Calculated properties

Formula	Space group	System	Functional	Remark	Result
YB2C2	I4/mcm	(101) surface, 12.7 Å film	WC	-	density of states within about 0.2 eV of the Fermi level 0.158 states/eV per atom
Sc2AlN3	-	(100)-oriented slab, around 11 Å thick, {211} surface in the parent cubic setting, substitutional Y on the outermost Sc sites	GGA-PBEsol	-	density of states within about 0.2 eV of the Fermi level 0.299 states/eV per atom
Ta12Cr	R-3m, no. 166	(10-11) face, 4.6 Å thick	r²SCAN	-	density of states within about 0.2 eV of the Fermi level 1.274 states/eV per atom
TiNiCu2	P4/nmm, no. 129	-	DFT-LDA	-	density of states within about 0.2 eV of the Fermi level 0.517 states/eV per atom
Bi3Se4	R-3m	sheet, 2 layers	rev-vdW-DF2	-	density of states within about 0.2 eV of the Fermi level 0.368 states/eV per atom
Rh2PtIn	I4/mmm	(100) surface, 4.0 Å film	r²SCAN	-	density of states within about 0.2 eV of the Fermi level 1.411 states/eV per atom
FePt3Ga	C2/c, no. 15	(010) face, 14.5 Å thick	HSE	-	density of states within about 0.2 eV of the Fermi level 0.340 states/eV per atom; spin polarisation near the Fermi level -22.96 %; largest spin moment on one atom 3.687 μB
Ru3RhAl4	I4/mmm, no. 139	(100) face, 6.3 Å thick	HISS	doubtful	density of states within about 0.2 eV of the Fermi level 0.265 states/eV per atom
ZrInTe	I4/mmm	(100) surface, 4.0 Å film	r²SCAN	-	density of states within about 0.2 eV of the Fermi level 1.075 states/eV per atom
CuSe2	-	(10-10) film, about 10 Å thick	N12	-	density of states within about 0.2 eV of the Fermi level 0.536 states/eV per atom
NbRh3	Pm-3m	(111) surface, 11.1 Å film	HSE12+SOC	-	density of states within about 0.2 eV of the Fermi level 0.618 states/eV per atom
SrIrZn2	R-3m, no. 166	(11-20) face, 4.3 Å thick	r²SCAN	-	density of states within about 0.2 eV of the Fermi level 0.423 states/eV per atom
Fe2Ni	Cmcm, no. 63	(001) face, 3.4 Å thick	GGA-PBEsol	-	density of states within about 0.2 eV of the Fermi level 1.139 states/eV per atom; spin polarisation near the Fermi level -68.44 %; largest spin moment on one atom 2.851 μB
MoCuAl4	P4/mmm	(101) surface, 16.9 Å film	r²SCAN+SOC	-	density of states within about 0.2 eV of the Fermi level 0.549 states/eV per atom
Sr3Cu2Ga7	C2/m, no. 12	(100) face, 4.6 Å thick	HSE	doubtful	density of states within about 0.2 eV of the Fermi level 0.444 states/eV per atom
HfAuIn	I4/mmm	(110) surface, 4.8 Å film	GGA-PBEsol	-	density of states within about 0.2 eV of the Fermi level 0.906 states/eV per atom
FeIr2Ni8	C2/m	(100) surface, 12.3 Å film	HSE	doubtful: the run may have ended in a false, metastable or unconverged electronic or spin state	density of states within about 0.2 eV of the Fermi level 0.249 states/eV per atom; spin polarisation near the Fermi level -6.98 %
Ti2Nb3N5	C2/m, no. 12	(010) face, 8.6 Å thick	GGA-PBEsol	-	density of states within about 0.2 eV of the Fermi level 0.448 states/eV per atom
Ta2WC3	I4/mmm, no. 139	(001) face, 19.8 Å thick	HSE	-	density of states within about 0.2 eV of the Fermi level 0.298 states/eV per atom
ScPdAuZn	F-43m, no. 216	(110) face, 9.0 Å thick	GGA-PBEsol	doubtful: the k-mesh, or the interpolation on it, may be too coarse	density of states within about 0.2 eV of the Fermi level 0.499 states/eV per atom
Fe5Si	P-3m1, no. 164	-	r²SCAN+SOC	-	density of states within about 0.2 eV of the Fermi level 0.701 states/eV per atom; largest spin moment on one atom 2.565 μB; largest orbital moment on one atom, in size 0.051 μB
LaYPS	R3m, no. 160	(11-20) face, 8.1 Å thick	GGA-PBEsol	-	density of states within about 0.2 eV of the Fermi level 0.450 states/eV per atom
Cu5Sb	-	(010)-oriented slab, ~8 Å thick, outermost Sb replaced by Pb	HISS	doubtful	density of states within about 0.2 eV of the Fermi level 0.226 states/eV per atom
Mo2Ni	I4/mcm, no. 140	-	DFT-LDA	-	density of states within about 0.2 eV of the Fermi level 1.060 states/eV per atom
PdAu4Ag3	I4/mmm, no. 139	(100) face, 4.0 Å thick	GGA-PBEsol	-	density of states within about 0.2 eV of the Fermi level 0.241 states/eV per atom
Ni2AuSn2	P3m1, no. 156	(11-20) face, 6.4 Å thick	HSE	doubtful	density of states within about 0.2 eV of the Fermi level 0.422 states/eV per atom
Zr2TaGe6	C222	(001) surface, 20.8 Å film	r²SCAN	-	density of states within about 0.2 eV of the Fermi level 0.344 states/eV per atom
Mg5Rh4In	P4/mmm, no. 123	(110) face, 4.4 Å thick	r²SCAN	-	density of states within about 0.2 eV of the Fermi level 1.080 states/eV per atom
BaBi3	Pm-3m, no. 221	-	rev-vdW-DF2	-	density of states within about 0.2 eV of the Fermi level 0.599 states/eV per atom
Pd6CuAs	I4/mmm, no. 139	(100) face, 8.1 Å thick	HSE	-	density of states within about 0.2 eV of the Fermi level 0.452 states/eV per atom
TiSnSe4	C2/m	sheet, 1 layer	r²SCAN+D3(BJ)	-	density of states within about 0.2 eV of the Fermi level 0.201 states/eV per atom
Sc2Ni6Si	P-3m1, no. 164	-	SG4	-	density of states within about 0.2 eV of the Fermi level 0.557 states/eV per atom